LDA gives polar orthorhombic (Pca21) Hf0.5Zr0.5O2 with Sc on 6.25% of the cation sites and compensating vacancies on 1.56% of the O sites (film orientation (111), +2% biaxial strain, Hf15Zr15Sc2O63 simulation cell, one quasi-random structure) (remark: not checked against measurements) a calculated VBM–CBM gap (counting any defect levels) of 3.49 eV.